| Compound | Space group | Case | Theory | Remark | Result |
|---|---|---|---|---|---|
| bixbyite Y₂O₃ | - | diffusion of yttrium-site silicon via yttrium vacancies, q = -2 | RPA+ on HSE06's orbitals | this method missed its lab check | migration energy for three-dimensional diffusion 2.88 eV |
| TiZrCa₂Si₂O₁₀ | P1̄ | missing silicon atom | r²SCAN with HSE06 band edges | further charges may be stable | (0/3−) CTL above the VBM 2.21 eV; (0/3−) CTL below the CBM 2.80 eV; (3−/4−) CTL above the VBM 2.54 eV; (3−/4−) CTL below the CBM 2.47 eV |
| AlGa₃P₄ | P4̄3m | neutral missing gallium atom, Ga-rich | r²SCAN | - | ΔEf without atomic relaxation 5.05 eV |
| Sn₃Se₄ (011̄11) | R3̄m | Se termination above Sn | r²SCAN+rVV10 | - | out-of-plane displacement of outer selenium atoms (positive away from the slab centre) -0.12 Å |
| Al2O3 | - | Cu migration by the interstitial mechanism, θ-phase, charge +1 | HSE06 | this method missed its lab check | [0 1 0] migration barrier 0.03 eV |
| NiCaGe₂ | Cmcm | Ge and Ni on each other's sites, charge: 0 | r²SCAN | - | antisite pair formation energy (nearby sites) 0.75 eV |
| Bi₂MgBa₂ (010) | Cmc2₁ | Ba termination above Bi, from the bulk band edges | HSE06 | - | E_vac − E_CBM 2.12 eV |
| AgInTe₀.₅S₁.₅ | I4̄2d | random alloy | r²SCAN+rVV10 | - | mean first-shell distance R for Ag–Te pairs 2.79 Å; mean first-shell distance R for Ag–S pairs 2.55 Å; mean first-shell distance R for In–Te pairs 2.76 Å; mean first-shell distance R for In–S pairs 2.49 Å |
| Mg2Rh3Te | P-3m1 | (0001) surface, ending in Rh over Te | r²SCAN | - | E_vac − EF 4.24 eV |
| CuY₃SiS₇ | P6₃ | missing copper atom, in the growth that favours it most | r²SCAN with HSE06 band edges | further charges may be stable | ΔEf(q = +1) with the Fermi energy at the VBM 0.76 eV; ΔEf(q = -1) with the Fermi energy at the VBM 1.25 eV |
| Ge₂ON₂ | Cmc2₁ | oxygen self-interstitial | HSE06 | - | (0/2−) CTL above the VBM 2.82 eV; (0/2−) CTL below the CBM 1.61 eV |
| Ga₂GeSe | I4̄2d | selenium self-interstitial | r²SCAN with HSE06 band edges | - | (2+/0) CTL above the VBM 0.20 eV; (2+/0) CTL below the CBM 1.00 eV |
| Sc₃YO₆ | P2₁/m | scandium on the yttrium site, in the growth that favours it most | r²SCAN with HSE06 band edges | further charges may be stable | defect formation enthalpy with the Fermi energy at midgap 0.60 eV |
| Ga(IO3)3 | P63 | Cl on O's site, site 6c at 0.05 0.22 0.89 | r²SCAN with HSE06 band edges | - | zero-phonon line for hole capture in charge state 0 2.86 eV; relaxation energy E_rel (hole capture, initial charge 0) 1.45 eV; average phonon energy for hole capture in charge state 0 35 meV; lower bound to the Huang-Rhys S factor for hole capture at a centre in charge state 0 40.9; classical barrier for nonradiative hole capture in charge state 0 0.34 eV; emission peak energy for radiative hole capture in charge state 0 1.41 eV |
| ZnGaInO₄ | P2/m | missing zinc atom next to a nitrogen-for-oxygen substitution, an ordered alloy | HSE06 | N_O–v_Zn(+3) can rearrange into a lower defect; the host may rearrange around N_O–v_Zn(+3); N_O–v_Zn can rearrange into a lower defect | binding energy for Fermi level in the middle of the gap (energy cost of separating the pair) 2.92 eV |
| TaRhSr₂O₆ | I4/m | rhodium on the tantalum site | r²SCAN with HSE06 band edges | further charges may be stable | no. of unpaired electrons for defect charge 0 2; no. of unpaired electrons for defect charge -1 1; no. of unpaired electrons for defect charge -2 0.00 |